First-principles data

At the rev-vdW-DF2 on r2SCAN+rVV10 geometries level, the reaction Si-O + HF → Si-F + H-O of one molecule with one Si-O bond in amorphous Hf2Si2O5N2 (mean over 2 typical bonds) (remark: barely checked against measurements; a learned potential made the glass; probably about 0.2 eV too low, to judge by coupled cluster on molecules; the search is unsure in glasses with a metal; many such bonds gave no path; the molecule may have easier ways to react; at some sites the attacked bond doesn't fully break; at some sites a higher saddle may lie on the way) shows an E(TS) − E(free molecule) − E(empty glass) of 0.69 eV.
According to optB88-vdW//rev-vdW-DF2, the decomposition of chemisorbed or physisorbed SiHCl to surface-bound SiCl and H on Si/Ti-terminated Ti₅Si₃(0001) (remark: the same calculation in rev-vdW-DF2 missed its lab check; the program warned about an electronic state; the barrier may be too low, as DFT didn't follow the whole path) has an activation energy from the adsorbed reactant of 0.77 eV.
According to PBEsol (partly with r2SCAN force constants) + T-matrix and Boltzmann transport, Crᵢ in zinc-blende boron monophosphide (F4̄3m, no. 216) (electrically neutral, 1x10^20 defects/cc) (remark: the same calculation in r2SCAN missed its lab check; from a small supercell, whose images affect the defect strongly) has a defect contribution to the mean phonon scattering rate at 1.5 THz of 0.14 ns⁻¹, a defect contribution to the mean phonon scattering rate at 2 THz of 0.45 ns⁻¹, a defect contribution to the mean phonon scattering rate at 3 THz of 2.5 ns⁻¹, a defect contribution to the mean phonon scattering rate at 4 THz of 9.5 ns⁻¹, a defect contribution to the mean phonon scattering rate at 6 THz of 130 ns⁻¹ and a defect contribution to the mean phonon scattering rate at 8 THz of 200 ns⁻¹.
According to ωB97X-D3(BJ), gaseous AuBr2⁻ (singlet, anion of: gold dibromide) has an Au partial atomic charge (Hirshfeld) of -0.02 e and a Hirshfeld charge per Br atom of -0.49 e.
According to r2SCAN molecular dynamics, a recoiling S atom in WS2 (2H polytype, bonded to 3 W, 150-atom cell at 0 K, at r2SCAN+rVV10's lattice, kicked about 3° off the line of one of its bonds, away from that neighbour, 98° from pointing at a bonded neighbour, 133° from the c axis, on a line that passes 0.3 Å from the S atom 4.8 Å ahead, one trajectory after a recoil of 9.95 eV) has a kinetic energy of the primary knock-on atom at 4.23 fs of 9.37 eV, a kinetic energy of the primary knock-on atom at 5.73 fs of 8.98 eV, a kinetic energy of the primary knock-on atom at 8.83 fs of 8.05 eV, a kinetic energy of the primary knock-on atom at 12.12 fs of 6.99 eV, a kinetic energy of the primary knock-on atom at 17.55 fs of 5.34 eV and a kinetic energy of the primary knock-on atom at 26.18 fs of 3.37 eV.
According to r2SCAN+rVV10, NbCl₅ on clean Si(100)-p(2×2) with buckled dimers (molecular adsorption, coverage 0.85 nm⁻²) (remark: the gap nearly closes, so it's sensitive to the cell and method; at best metastable, as a reacted form is lower in r2SCAN+rVV10) has a shortest bond from adsorbate Cl to surface Si of 2.15 Å and a largest change in Nb–Cl bond distance upon adsorption of 0.342 Å.
At the ωB97M-V//r2SCAN+rVV10 level, the reaction O-H* + SiMe2(C2H4CF3)(NMe2) → O-SiMe2(C2H4CF3)* + HNMe2 (SiMe2(C2H4CF3)(NMe2) = (dimethylamino)dimethyl(3,3,3-trifluoropropyl)silane) on amorphous SiO₂ surface bearing 4.1 OH groups per nm² (lateral cell area: 1.45 nm²) (remark: r2SCAN+rVV10 missed its lab check on barriers; one patch of a glass that a learned potential made; the saddle may be that of another motion; the slab has a lower form) shows an activation energy Ea referenced to the adsorbed state of 0.44 eV and an ETS − E(separated reactants) of -0.67 eV.
According to rev-vdW-DF2//r2SCAN+rVV10, MeCHO adsorbed on amorphous Si2N2O with 1.7 NH2, 3.4 OH and 3.4 NH per nm² (molecular adsorption, coverage 0.85 nm⁻²) (remark: not checked against measurements; one small patch, and a learned potential made the glass; the surface is metastable, as it has a lower form; at best metastable, as a reacted form is lower in r2SCAN+rVV10) has an adsorbate binding energy Eb (more negative = stronger binding) of -1.12 eV.
At the RPBE//r2SCAN+rVV10 level, the reaction SiHCl3(g) → SiHCl2* + Cl* (dissociative adsorption; the two halves go to the two atoms of one dimer) at whichever two nearby dimer atoms give the lowest path (bare Ge and bare Ge) on clean Si(001)-(2×1) with the top three layers replaced by Ge (2.36 nm² slab cell) (remark: r2SCAN+rVV10 missed its lab check on barriers) shows an Ea (relative to the adsorbed state) of 0.60 eV, a saddle-point energy relative to the separated reactants of 0.78 eV, a reverse barrier of 1.36 eV and a max(Ej − Ei) over all states i and later states j of the reaction path of 0.78 eV.
According to rev-vdW-DF2, an ordered monolayer of the phosphonic acid C2H7O3P (R-PO(OH)2 → RPO3H* + H*, R = ethyl, H* on a surface anion) on pristine m-HfO₂(1̄11) (molecules packed at 4.58 per nm², 2 to a cell) (remark: not checked against measurements; a proton has passed between the heads, so the equation gives their average form) has an energy of reaction per attached molecule starting from the unfunctionalised substrate and the gas (negative if downhill) of -2.88 eV and a SAM formation energy per area vs the unfunctionalized surface and gas-phase precursor (favorable when negative) of -13.2 eV/nm².
According to RPBE on r2SCAN+rVV10 geometries, single Ru atom on suspended pristine single-layer 1H-WSe₂, 6% biaxial tension applied (remark: not checked against measurements) has a cross-layer diffusion barrier from the global-minimum site of 1.13 eV.
At the TASK level, C on O's site near the interface of amorphous SiO₂ on amorphous InGaZnO₄ (model 2) (d_int = 4.0 Å (in a-InGaZnO₄, from interface #1)) (remark: one site in one model; a metastable level in HSE06; the glass itself may hold the carrier; the same calculation in HSE06 missed its lab check) shows a Fermi level above the amorphous InGaZnO₄ VBM at which charge states -1 and -2 have equal formation energy of 1.75 eV.
According to r2SCAN on r2SCAN+rVV10 geometries, a Cl atom (bonded to Zr, and to Ru of the surface; one of 2 alike) of intact adsorbed ZrCl4 on adsorbate-free Ru (0001) facet (adsorbed at a surface density of 0.99 × 10¹⁴ per cm²) has an atoms-in-molecules (AIM) charge on Cl in the ground state of -0.62 e, a final-state Bader charge of Cl, including the core-hole charge of -0.04 e and a Bader electrons gained by the adsorbate upon core-hole creation (overestimates the charge transfer) of 0.61.
According to r2SCAN + transition-state theory with r2SCAN vibrations, Au on Al's site paired with one Al vacancy in AuAl₂ (gold dialuminide) (Fm3̄m, no. 225) (remark: this method missed its lab check on diffusion in compounds) has a log10 Dd (Dd in cm²/s, diffusivity of the defect itself, T = 300 °C) of -11.1.
At the ωB97M-V//ωB97X-D3(BJ) level, the gas-phase dissociative ionization e⁻ + MgEt(OH) → MgEt + OH⁺ + 2 e⁻ (remark: not checked against measurements) shows a thermodynamic threshold (T = 0 K) of 17.71 eV.
According to HSE06 hybrid DFT, a Ga vacancy with added H near the interface of amorphous Al2O3 on amorphous InGa3Zn2O8 (2.2 Å into the amorphous InGa3Zn2O8 from interface 1) (remark: one site in one model; the defect moves or rebonds away from this site; includes a wider rearrangement of the stack; this method missed its lab check) has a Fermi level above the amorphous InGa₃Zn₂O₈ VBM at which charge states 0 and -2 have equal formation energy of 1.58 eV.
At the r2SCAN meta-GGA level, hydrogen interstitial in melt-quenched amorphous InGaZnO₄ (270 K/ps) (sample #3 (168 atoms), Fermi level at the CBM, relative to ½H₂) (remark: a learned potential made the glass; not checked against measurements) shows a formation energy of the energetically most favourable site, charge +1 of -1.54 eV and a minimum formation energy across sites in the -1 charge state, excluding non-hydride configurations at -1 of 0.77 eV.
According to ωB97M-V/SMD//B3LYP-D4, the second TS in the Ge-Si bond-breaking reaction of the SiGe model cluster GeH₂(OH)-SiH₃ with OH⁻(aq) (3 further explicit waters, etchant at 1 mol/L, associative path; at this point: Ge-Si breaks) has a Wiberg bond order between the central Ge and the leaving Si of 0.29, a q_IAO(central Ge) of 1.06 e and an IAO-derived partial atomic charge on the Si being displaced of -0.23 e.
At the rev-vdW-DF2 level, the Ti_W-V_Se defect pair in a free-standing 2H-WSe₂ monolayer (remark: such values missed their lab check) shows a charge-state transition level (0/-) referenced to the VBM of 0.57 eV, a charge-state transition level (0/-) under the CBM of 1.03 eV, a vacuum-referenced (0/-1) charge transition level of -4.75 eV, a charge-state transition level (-/2-) referenced to the VBM of 1.35 eV, a charge-state transition level (-/2-) under the CBM of 0.25 eV and a vacuum-referenced (-1/-2) charge transition level of -3.97 eV.
At the HSE06 on r2SCAN+rVV10 geometries level, wurtzite AlN with B on 16.7% of the cation sites ((0001) film at 0% biaxial strain, one quasi-random Al40B8N48 cell, uniform polarization reversal through the layered hexagonal structure) (remark: not checked against measurements) shows a polarisation switching barrier of 360.9 meV per formula unit.
According to transition-state theory with Eckart tunneling on ωB97M-V//ωB97X-D3(BJ), the gas-phase silylation Pt(CH2CHCH2)2 + Si2H6 → Pt(CH2CHCH2)(SiH3) + SiH3CH2CHCH2 (remark: not checked against measurements; the pair may be trapped as a complex) has a log10 of the high-pressure-limit rate constant (cm³ molecule⁻¹ s⁻¹) at 100 °C of -21.0, a log10 of the high-pressure-limit rate constant (cm³ molecule⁻¹ s⁻¹) at 200 °C of -19.7, a log10 of the high-pressure-limit rate constant (cm³ molecule⁻¹ s⁻¹) at 300 °C of -18.8 and a log10 of the high-pressure-limit rate constant (cm³ molecule⁻¹ s⁻¹) at 400 °C of -18.2.
According to transition-state theory on r2SCAN+rVV10, the reaction O-H* + MoO2Br2 → O-MoO2Br* + HBr at a full inhibitor layer of bis(dimethylamino)dimethylsilane (bound by SiMe2(NMe2)2 + H* → SiC4H12N* + C2H7N; 1.8 per nm²) on amorphous Al2O3 with 7.2 OH per nm² (1.11 nm² cell, gas at 10 Pa) (remark: not checked against measurements; an unconfirmed saddle; one patch of a glass that a learned potential made; the slab has a lower form; with estimated vibrations) has a lg(r_net / s⁻¹) per site, competing pathways excluded, T = 250 °C of 2.6, a lg(r_net / s⁻¹) per site, competing pathways excluded, T = 400 °C of 1.9 and a lg(r_net / s⁻¹) per site, competing pathways excluded, T = 550 °C of 1.5.
At the ωB97M-V//PBE0-D3(BJ) level, the gas-phase reaction SnMe3(NEt2) → SnMe3(NHEt) + C2H4 (remark: not checked against measurements) shows a one-step activation enthalpy at 298 K of 250.6 kJ mol⁻¹, a Gibbs free energy of activation at 298 K and 1 bar (one step) of 250 kJ mol⁻¹, a Gibbs free energy of activation at 500 K and 1 bar (one step) of 250 kJ mol⁻¹ and a Gibbs free energy of activation at 700 K and 1 bar (one step) of 251 kJ mol⁻¹.
According to rev-vdW-DF2, the reaction W((CH3)3CN)2(N(CH3)2)2* → W((CH3)3CN)2(CH3NCH2)(N(CH3)2)* + H* on W(110) (remark: this method missed its lab check) has an activation energy from the adsorbed reactant of 0.54 eV and an energy of the activated complex relative to the reactant in the gas phase of -4.04 eV.